First-principles data

hexagonal gadolinium oxysulphide, on the lattice of Nd2O2S; DFT-PBEsol; magnetic moment 2.80 Bohr magnetons per atom
DyTaO4 [P2/c], -3% uniaxial strain along [010]; r2SCANh (remark: not the ground state); magnetic moment 0.83 Bohr magnetons per atom